DFT results

the gas-phase dissociation Fe(C2H4)(CO)4 → Fe(CO)4 + C2H4
functional: ωB97M-V//ωB97X-D3(BJ)
remark: not checked against measurements; the double hybrid and the other functionals disagree; a ground state's spin is unsure
0 K bond dissociation energy: 1.11 eV

wurtzite AlN (P63mc), interstitial Sb, in the lowest form on its migration path
functional: DFT-r2SCAN
remark: depends on the cell's size; a rival form or path lies close; not checked against measurements
lowest diagonal component of the elastic dipole tensor in its principal axes, for charge state -1 and a Fermi level at the valence band edge (positive if it swells the crystal): 31.6 eV
P2 (principal elastic dipole components ordered P1 ≤ P2 ≤ P3, positive = expansive), q = -1, EF = E_VBM: 38.6 eV
P_max(q = -1, EF = E_VBM), largest eigenvalue of the elastic dipole tensor (positive = expansion): 47.0 eV

isolated system of one neutral aluminum atom and one neutral barium atom, lowest-energy state found, with respect to the isolated atoms
functional: scalar-relativistic PBE0
remark: not checked against measurements
pair potential V(r) at r = 1.2 Å: 71.64 eV
pair potential V(r) at r = 1.3 Å: 50.95 eV
pair potential V(r) at r = 1.4 Å: 35.80 eV
pair potential V(r) at r = 1.5 Å: 25.01 eV
pair potential V(r) at r = 1.6 Å: 17.42 eV
pair potential V(r) at r = 1.8 Å: 8.405 eV

reactant complex of the gas-phase oxidative addition Ru(PhEt) + NH3 → RuH(PhEt)(NH2), triplet; PhEt: ethylbenzene
functional: PBE0-D3(BJ)//ωB97X-D3(BJ) (ωB97X-V for some structures)
remark: not checked against measurements
enthalpy change from the free reactants at 298 K: -94.0 kJ/mol

bare a-InGaZnO4 surface, surface O atom (bonded to 2 Ga, and to B of the adsorbate; 0.3 Å below the adsorbate-free surface's top heavy atom) beside intact adsorbed BF3, 0.86 nm⁻² coverage
functional: PBEsol ΔSCF on r²SCAN+rVV10 geometries
remark: its lab check passed, but had no case like this; one small patch, and a learned potential made the glass
O 1s BE (vs. E_vac of the adsorbate-free surface, one-point calibration to experiment): 537.85 eV
O 1s CLS relative to the substrate component: 1.76 eV

polar dissociation of an isolated RhOCl2 molecule to RhOCl⁺ and Cl⁻ by electron impact
functional: ωB97M-V//ωB97X-D3(BJ)
remark: not checked against measurements; a ground state's spin is unsure
thermochemical threshold at 0 K: 9.09 eV

Cs2Cu5Se4 (No. 63), crystal structure from r2SCAN, cell edges a, c, b in order of increasing length
functional: DFT-HSE06
mean Fermi velocity vF: 5.10 ×10⁵ m/s

amorphous In2O3, O atom (bonded to 4 In at 2.15 to 2.37 Å), quenched sample no. 4, free of defects
functional: LAK on r²SCAN geometries
remark: such values missed their lab check; a learned potential made the glass
¹⁷O quadrupole coupling C_Q (eQV_zz/h): -1.46 MHz

bare Cu(111), (cyclopentadienyl)tris(dimethylamido)hafnium adsorbed on a full inhibitor layer of HCOOH (bound by HCOOH → CHO2* + ½ H2; 6.7 per nm²), less one molecule per cell,, 1.48 nm² cell
functional: rev-vdW-DF2//r²SCAN+rVV10
remark: not checked against measurements; the inhibitors move aside, over an unknown barrier
adsorption energy of the intact molecule, negative when bound: -0.80 eV

an intermediate of the gas-phase protolysis Pt(MeCp)(CH3)3 + HCl → Pt(MeCp)(CH3)2Cl + CH4, singlet, whose only reacting bonds are the old Pt-C and the new H-C
functional: ωB97X-D3(BJ)
S − S(separated reactants) at 298 K and 1 bar: -145.7 J/(mol K)
d(Pt–H) of the additional bond between the reactants: 1.91 Å
Mayer bond index of the additional Pt–H bond joining the two reactants: 0.19
total Hirshfeld charge of the reactant 1 fragment: 0.59 e

α-cristobalite SiO2(101) with 4.9 Q3 silanols (single Si-OH) per nm², reaction O-Hf(NEtMe)3* + tBuOH → O-Hf(NEtMe)2(OtBu)* + HNEtMe (co-reactant's ligand exchange; following O-H* + Hf(NEtMe)4 → O-Hf(NEtMe)3* + HNEtMe; the grafted Hf is bonded to one O and one OH of the surface), A = 1.63 nm² per surface cell
functional: HSE06-D3(BJ)//r²SCAN+rVV10
remark: not checked against measurements
reactant adsorption energy (negative if bound): -0.95 eV
reaction energy from separated reactants to separated products: -0.59 eV
energy change from the separated reactants to the separated products, at the energetically preferred site found: -0.83 eV
E_rxn with the gaseous product still adsorbed, relative to the separated reactants: -1.30 eV
desorption energy E_des (gaseous product): 0.71 eV

(111) surface of iridium with 25% of its fcc hollows occupied by oxygen in a 2×2 superstructure, surface Ir atom (bonded to H and 9 Ir; 1.2 Å below the adsorbate-free surface's top heavy atom) beside reacted CH2 (split into CH (on Ir and O) and H (on Ir)), 0.98 nm⁻² coverage
functional: RPBE ΔSCF on r²SCAN+rVV10 geometries
remark: other products may be lower
EB(Ir 4f7/2) (EF = 0, calibrated to one experimental line): 60.44 eV
Ir 4f7/2 CLS relative to the substrate component: -0.37 eV

vacant O site with 2 hydrogen atoms introduced, located close to where amorphous Al2O3 meets the (001) face of bixbyite In2O3, distance from interface 1 into the amorphous Al2O3: 1.2 Å
functional: DFT-HSE06
remark: one site in one model; one charge is only metastable; the passivant doesn't stay bonded at the defect; includes a wider rearrangement of the stack; its depth differs with its charge; this method missed its lab check
charge-transition level (+4/+2) above the valence band edge of bixbyite In2O3: 2.91 eV

amorphous HfO2 and amorphous SiO2 between TiN(001) electrodes with 1.7 more O per nm², O atom (bonded to 3 Hf at 2.01 to 2.36 Å; 2.8 Å from the defect's centre; 4.3 Å into the amorphous HfO2 from the electrode's outer plane) at C on O's site (2.1 Å into the amorphous HfO2 from the electrode's outer plane) in a stack
functional: LAK ΔSCF on r²SCAN geometries
remark: atoms' shifts narrowly missed their lab check; one small model of the interface; includes a wider rearrangement of the stack
O 1s core-level shift relative to the same atom in the defect-free structure: -0.38 eV

gas-phase electron-impact dissociative ionization e + InClI2 → InI2⁺ + Cl + 2e
functional: ωB97M-V//ωB97X-D3(BJ)
remark: not checked against measurements
thermochemical threshold at 0 K: 11.03 eV

reactant complex of the gas-phase reaction HfCp2Cl2 + SiH3NHSiH3 → Hf(N(SiH3)2)CpCl2 + CpH, singlet; second reactant: a molecular model of an imide bridge; surface modeled: silicon nitride
functional: ωB97X-D3(BJ)
S − S(separated reactants) at 298 K and 1 bar: -175.9 J/(mol K)
total Hirshfeld charge of the reactant 1 fragment: 0.12 e

C in place of one N atom in the top plane of the N-terminated ε-TaN(10-11) surface
functional: rev-vdW-DF2
remark: this method missed its lab check on pure metals
substitution energy (C taken from gaseous CH4 minus 2 H2, N returned to gaseous NH3 minus 3/2 H2): 2.77 eV

the reaction SiH4* → SiH3* + H* on Si-terminated C54-TiSi2(111) precovered with 8.8 Br per nm², 1.36 nm² cell
functional: r²SCAN+rVV10//rev-vdW-DF2
remark: the same calculation in rev-vdW-DF2 missed its lab check on clean surfaces' barriers; the surface itself rearranges; the layer rearranges into a lower form than its reference; the layer has a lower arrangement that the search missed; the barrier may be too high, as the path starts above the reactants' lowest state; counts from the reactant's rearranged layer; the top may be too high, as its layer is in a higher form than the reactant's; the search may have missed a lower arrangement of the layer; may include a further rebuilding of the surface; the layer is metastable
Ea from the adsorbed reactant: 1.15 eV

3C polytype of SiC (F-43m) with boron substituting for 6.25% of the carbon at a dopant density of 3.0×10²¹ cm⁻³, neutral dopants in a periodic supercell, undoped r2SCAN lattice parameters, without SOC
functional: HSE06 on r²SCAN geometries
remark: this method missed its lab check
calculated dopant-induced band-gap change ΔEg between host-derived band edges: -0.437 eV

gas-phase reaction Si(CH3)2(N(CH3)2)2 + Si(OH)(NH2)3 → Si(CH3)2(N(CH3)2)(OSi(NH2)3) + HN(CH3)2, second reactant: a molecular model of a silanol on nitride; surface modeled: silicon nitride
functional: ωB97X-D3(BJ)
singlet TS entropy relative to isolated reactants (T = 298 K, p = 1 bar): -220.7 J/(mol K)
zero-point energy correction to the activation enthalpy from separated reactants (singlet pathway): 11.6 kJ/mol

rutile-type TiO2 with 1 Ce substituted for Ti per 8 formula units, stress-free, space group Cm
functional: r²SCAN+rVV10
remark: not checked against measurements; its symmetry isn't settled
fractional contribution of oxygen to the valence band edge: 0.98
cerium character of the conduction-band-edge states: 0.98

H interstitial in 1:1:4 (In:Ga:Zn) amorphous In-Ga-Zn oxide, +1 charge state, OH with O bonded to Zn (2.16 Å) and In×2 (2.20/2.26 Å), d(H···O) = 2.07 Å to the next O
functional: DFT-r2SCAN
remark: a learned potential made the glass; this method's wavenumbers just missed their lab check
O-H stretching mode frequency (harmonic): 3512 1/cm
r(O–H): 0.977 Å
net Bader charge of H: 0.58 e

SrPd5 (No. 191)
functional: DFT-r2SCAN
unit cell dimension a: 5.411 Å
c-axis lattice parameter: 4.392 Å
expt.: a = 5.411, c = 4.416 Å (Cu5Ca type, X-ray diffraction)

gaseous Zn(OiPr), name: isopropoxozinc
functional: ωB97X-D3(BJ)
Zn partial atomic charge (Hirshfeld): 0.35 e
Hirshfeld partial charge of the isopropoxo ligand: -0.35 e
Hirshfeld atomic spin population of zinc: 0.85
isopropoxide Hirshfeld spin population: 0.15

unsupported (011) nanosheet comprising 8 cationic layers of orthorhombic Pca21-ZrO2, polar c axis, 1×2 supercell, 1 F⁻ adsorbed on the positive surface and as many O replaced by F on the negative surface per 76 Å² cell
functional: one-shot HSE06 on r²SCAN+rVV10 orbitals and geometries
remark: not checked against measurements; it may have no barrier to the lower form; only metastable; the k-mesh can miss a band edge
bulk-referenced electron affinity (positive polarization face): 2.75 eV
electron affinity (EA) based on the bulk conduction band edge, on the face with negative polarisation charge: 2.56 eV

elementary step C2H5* + * → CH3* + CH2* on tetragonal WSi2(112) with Si termination
functional: harmonic transition-state theory on optB88-vdW//rev-vdW-DF2
remark: the same calculation in rev-vdW-DF2 missed its lab check on barriers; the surface itself rearranges
log10 of the reverse rate constant in s⁻¹ at 300 °C, per site at unit coverages: -9.9

beta-Si3N4, Si–vacancy defect pair (Si_N–v_N), charge -1, spin 1/2, on the N site with 3 Si at a mean 1.74 Å and the N site with 3 Si at a mean 1.74 Å, about C1 symmetry, nucleus: Si with 3 N at 1.75 to 1.77 Å, with the most spin
functional: DFT-HSE06
remark: this charge is never the stable one; the isotropic part lacks core polarization
isotropic part of the ²⁹Si hyperfine tensor: -733 MHz
anisotropic ²⁹Si hyperfine constant b (A∥ = a + 2b): -40.7 MHz

cyclo[C(CC)CHCH(O)CHCH](ads) → CHCHCH(O)CHCCC(ads) on Ru(10-11)
functional: harmonic transition-state theory on r²SCAN+rVV10//rev-vdW-DF2
remark: the same calculation in rev-vdW-DF2 missed its lab check on barriers
lg(k_fwd/s⁻¹) at 200 °C: 2.6
lg(k_fwd/s⁻¹) at 300 °C: 4.5
lg(k_fwd/s⁻¹) at 400 °C: 5.9
common logarithm of the rate constant of the back reaction in s⁻¹ at 300 °C: 6.4

SiC (No. 186), (6,2) 2SSF on (0001), 4H stacking, Zhdanov indices ordered towards the Si-face side
functional: HSE06 on r²SCAN geometries
remark: not checked against measurements
fault energy per unit area: 10.0 mJ/m²

aqueous ligand exchange reaction [GeF4(OH)2]²⁻ + HF → [GeF5(OH)]²⁻ + H2O
functional: r²SCAN-D4/SMD//B3LYP-D4 with no outer waters
remark: not checked against measurements, and ωB97M-V/SMD's mean absolute error on binding constants is 8.1 log units
log K at 25 °C: 9.8

clean (100)-oriented TiN surface, reaction HfCp2Me2 → Hf(C5H5)Me2* + C5H5* (HfCp2Me2 = bis(cyclopentadienyl)dimethylhafnium), A = 1.16 nm², P = 10 Pa
functional: transition-state theory on rev-vdW-DF2//r²SCAN+rVV10
remark: this method missed its lab check on sticking probabilities
Arrhenius activation energy at 250 °C, relative to the adsorbed state: 1.28 eV
log10 of the rate constant from the adsorbed state in s⁻¹ at 250 °C: -0.1
log10 of the back-reaction rate constant in s⁻¹ at 250 °C: -0.1
log10 of the site-normalised forward rate (s⁻¹) at 250 °C, reverse step neglected: -7.4

C–N bond scission of adsorbed CN to C* and N* on Co(0001)
functional: harmonic transition-state theory on RPBE//rev-vdW-DF2
lg(k_fwd/s⁻¹) at 200 °C: -8.4
lg(k_fwd/s⁻¹) at 300 °C: -4.7
lg(k_fwd/s⁻¹) at 400 °C: -2.1
log10 of the reverse rate constant in s⁻¹ at 300 °C, per site at unit coverages: 0.7